Computed values

At the PBE0-D3(BJ) on r2SCAN+rVV10 geometries level, one Ar atom in non-crystalline Y₂O₃ (lowest-energy solute site in one amorphous cell, centred 1.04 Å from the nearest atom of the solute-free host, minimum solute–host separation r(Ar–O) = 2.84 Å) (remark: not checked against measurements; a learned potential made the glass; bonds of the glass change) shows an E_sol (vs. free gas, < 0 if bound) of 0.77 eV.
According to PBEsol on r2SCAN geometries, a Sb substitutional in Ag [Fm3̄m] (remark: not checked against measurements) has a heat of solution of Sb from bulk antimony of -0.29 eV.
According to DD-PBE0 on r2SCAN geometries, an extra Mn atom in fluorosilicate glass (SiOF) with 7% F (charge +2, Fermi level at mid-gap, mean over cells' lowest sites) (remark: not checked against measurements; the glass is a bond-switching model) has an E_sol (ref. free Mn atom) of -2.21 eV.
At the r2SCAN level, Cd substituting for Ti in Si₂Ti [Cmcm] (remark: not checked against measurements) shows a solution energy of Cd relative to bulk Cd and bulk Ti of 5.43 eV.
At the RPBE on rescaled r2SCAN geometries level, an interstitial F atom in N₅Ta₄ [I4/m] (lowest-energy site, F coordinated by 6 N and 3 Ta, F from HF with H₂ as by-product) (remark: not checked against measurements) shows a dissolution energy neglecting zero-point vibrations of 3.48 eV and a solution energy with zero-point vibrational energy (ZPVE) evaluated at the r2SCAN level of 3.44 eV.
At the RPBE on rescaled r2SCAN geometries level, He bound to the O vacancy in O₂Ru [P4₂/mnm] (He surrounded by 3 Ru and 1 O, including the cost of creating the vacancy, relative to gas-phase He and pure elemental O) (remark: not checked against measurements; run without spin, though r2SCAN would give the crystal moments; it has a very soft mode at the vacancy, so its vibrations are rough) shows a solution energy with zero-point vibrational energy (ZPVE) evaluated at the r2SCAN level of 4.25 eV.
At the RPBE on r2SCAN geometries level, an added Pd atom in a-W₆₄B₂₀N₁₆ (starting positions at the largest voids, after relaxation, mean over sites) (remark: not checked against measurements; a learned potential made the glass) shows a heat of solution relative to bulk Pd of 0.76 eV.
At the r2SCAN level, interstitial Ga in Nb2N [P-31m] (remark: not checked against measurements; it pushes an atom of N off its site) shows a heat of solution of Ga from bulk gallium of 4.32 eV.
At the RPBE on r2SCAN geometries level, Rh substituting for N in NTa [P6̄m2] (remark: not checked against measurements) shows a defect formation energy of dissolved Rh, chemical potentials set by bulk Rh and N₂ of 8.55 eV.
At the PBEsol on r2SCAN geometries level, Cr on Al's site in Ni2Al3 [P-3m1] (the lowest of the inequivalent sites) (remark: not checked against measurements) shows a solution energy of Cr relative to bulk Cr and bulk Al of 2.23 eV.
According to r2SCAN, an interstitial Ni atom in RuSi [Pm3̄m] (remark: not checked against measurements) has a heat of solution of Ni from bulk nickel of 5.71 eV.
At the rev-vdW-DF2 on r2SCAN+rVV10 geometries level, one triplet O2 molecule in non-crystalline As₂Se₃ (lowest-energy solute site in one amorphous cell, centred 2.79 Å from the nearest atom of the solute-free host, minimum solute–host separation r(O–As) = 2.81 Å) (remark: not checked against measurements; a learned potential made the glass; the search can miss sites where the gas takes an electron or reacts) shows an E_sol (vs. free gas, < 0 if bound) of -0.17 eV.